Computed values

The (010) surface of LaP2 (Cc) (ending in La2P over 2 P, from the bulk band edges) was studied in r2SCAN meta-GGA, where its ionization potential equals 3.3 eV.

Within r2SCAN+rVV10, the (101) facet of Bi₂Sr₄O (I4/mmm, #139) (top layer a half-occupied layer of SrO, then Sr, from the bulk band edges) is found to have an ionization potential of 2.6 eV.

Within r2SCAN meta-GGA, the (100) facet of Mo₃MgS₄ (P1̄, #2) (top layer Mg, then S, from the bulk band edges) is found to have an ionization potential of 4.8 eV.

Within HSE06 hybrid DFT, the (110) facet of MoO₃ (Pna2₁, #33) (top layer 2 O, then Mo₂O₃, from the bulk band edges) is found to have an ionization potential of 8.8 eV. As measured, MoO3 (Pnma) has an ionisation energy of 9.5 eV.